compound  case  method  remark  result
glassy Ga₂O₃  Ga atom (bonded to 5 O; to 4 O without the defect; 3.69 Å from the defect) at an O vacancy (charge +2; the missing O was bonded to 3 Ga; nearest metals Ga at 2.0 Å, Ga at 2.2 Å, Ga at 2.6 Å, Ga at 3.1 Å and Ga at 3.4 Å)  HSE06 on r²SCAN geometries  such values missed their lab check; a learned potential made the glass  NQCC C_Q for Ga-71 11.6 MHz
amorphous InGaZnO4 (cooled at 3 K/ps)  Ga atom (neighbours O at 1.84, 1.87 and 1.89 Å; H at 1.52 Å; nearest metal Zn at 2.97 Å; 1.52 Å from the defect) at an O vacancy with one H 3.7 Å away (charge -1; as H on metal; the missing O was bonded to 1 In, 1 Ga and 2 Zn; the metals nearest to the vacant site are Ga at 1.2 Å, Ga at 1.7 Å, Ga at 2.8 Å, Zn at 3.0 Å and In at 3.3 Å)  r2SCAN meta-GGA  such values missed their lab check; a learned potential made the glass; it may ionize in a larger cell; metals trap two of the electrons, and in HSE06 such forms are almost never as stable as charge +1  NQCC C_Q for Ga-71 -28.2 MHz; EFG asymmetry parameter η 0.85